With GGA-PBE, we obtain for a (010)-oriented ScGaAlN3 surface [Imm2] (film thickness 6.6 Å) a mean nearest-neighbour distance of 2.088 Å, a film thickness (nucleus to nucleus) of 4.448 Å and a smallest interatomic separation of 2.042 Å. With GGA-PBEsol, we obtain for a (110)-oriented chalcopyrite NaPN2 surface (film thickness 10.5 Å) a mean nearest-neighbour distance of 1.804 Å, a film thickness (nucleus to nucleus) of 9.816 Å and a smallest interatomic separation of 1.530 Å. Calculations on a (11-20)-oriented ordered ZnS0.5Se0.5 surface [P3m1] (film thickness 3.9 Å) with GGA-PBEsol yield a mean nearest-neighbour distance of 2.271 Å, a film thickness (nucleus to nucleus) of 2.467 Å and a smallest interatomic separation of 2.237 Å. Calculations on a (11-20)-oriented SnSi2CGe2 surface [P3m1] (film thickness 5.6 Å) with LDA yield a mean nearest-neighbour distance of 2.166 Å, a film thickness (nucleus to nucleus) of 4.759 Å and a smallest interatomic separation of 1.773 Å. Calculations on the (100) surface of YScN2 [P4/nmm] (5.0 Å film) with r²SCAN yield a mean nearest-neighbour distance of 2.185 Å, a film thickness (nucleus to nucleus) of 3.295 Å and a smallest interatomic separation of 2.089 Å. Calculations on a (100)-oriented SrCu2Sb2 surface [P4/nmm] (film thickness 9.0 Å) with r²SCAN yield a mean nearest-neighbour distance of 2.728 Å, a film thickness (nucleus to nucleus) of 7.306 Å and a smallest interatomic separation of 2.552 Å. Calculations on the (010) surface of MnP-type PdSi [Pnma] (5.2 Å film) with GGA-PBE yield a mean nearest-neighbour distance of 2.409 Å, a film thickness (nucleus to nucleus) of 3.140 Å and a smallest interatomic separation of 2.402 Å. Calculations on a (11-20)-oriented rhombohedral bismuth surface [R-3m] (film thickness 11.4 Å) with GGA-PBE yield a mean nearest-neighbour distance of 3.011 Å, a film thickness (nucleus to nucleus) of 8.819 Å and a smallest interatomic separation of 2.924 Å. With r²SCAN, we obtain for a (010)-oriented TiMo2S4 surface [C2/m] (film thickness 6.3 Å) a mean nearest-neighbour distance of 2.341 Å, a film thickness (nucleus to nucleus) of 5.492 Å and a smallest interatomic separation of 2.283 Å. With r²SCAN, we obtain for a (110)-oriented ordered SrSe0.5S0.5 surface [P4/mmm] (film thickness 6.2 Å) a mean nearest-neighbour distance of 3.005 Å, a film thickness (nucleus to nucleus) of 3.260 Å and a smallest interatomic separation of 2.924 Å. With GGA-PBE, we obtain for the (11-20) surface of MoRu [P-6m2] (5.5 Å film) a mean nearest-neighbour distance of 2.591 Å, a film thickness (nucleus to nucleus) of 3.792 Å and a smallest interatomic separation of 2.585 Å. Calculations on a (001) slab of SZO (SrZrO3) [Pnma] (film thickness 11.5 Å) with r²SCAN yield a mean nearest-neighbour distance of 2.124 Å, a film thickness (nucleus to nucleus) of 10.53 Å and a smallest interatomic separation of 1.929 Å. With GGA-PBEsol, we obtain for a (0001)-oriented HgSn3 surface [P63/mmc] (film thickness 11.0 Å) a mean nearest-neighbour distance of 3.238 Å, a film thickness (nucleus to nucleus) of 8.368 Å and a smallest interatomic separation of 3.215 Å. Calculations on a (001)-oriented RuNiSi2 surface [P21] (film thickness 9.1 Å) with GGA-PBEsol yield a mean nearest-neighbour distance of 2.353 Å, a film thickness (nucleus to nucleus) of 7.544 Å and a smallest interatomic separation of 2.331 Å. Calculations on the (001) surface of W2MoSi6 [C222] (19.9 Å film) with GGA-PBE yield a mean nearest-neighbour distance of 2.528 Å, a film thickness (nucleus to nucleus) of 17.81 Å and a smallest interatomic separation of 2.440 Å. With r2SCAN+D3(BJ), we obtain for a sheet of Mo4Se7S [R3m] (1 layer) a mean nearest-neighbour distance of 2.484 Å, an out-of-plane distance between the outermost atoms of 3.363 Å and a cell length a of 6.573 Å.